Calculated properties

We ran r²SCAN on Ag4In2La3 (space group #12) and found that its ρλ product along the least favorable axis is 23.7 ×10⁻¹⁶ Ω m².
When ScZrPt6 (space group P4/mmm) is calculated with r²SCAN, the ρλ product along the least favorable axis is 19.9 ×10⁻¹⁶ Ω m².
When AgAlAu2Sr (space group #119) is calculated with r²SCAN, the ρλ product along the least favorable axis is 21.7 ×10⁻¹⁶ Ω m².
We ran r²SCAN+rVV10 on Si2Te (space group #63) and found that its ρλ product along the least favorable axis is 361 ×10⁻¹⁶ Ω m².